Computed values

[r2SCAN+D3(BJ)] WMoS2Se2 (space group Cm, no. 8), -1.5% biaxial strain in the (100) plane: cell volume per atom = 18.8 Å³/atom
[PBEsol] Ga4AlBP6 (space group Cm, no. 8): harmonic mean of the directional hole effective masses = 0.297 mₑ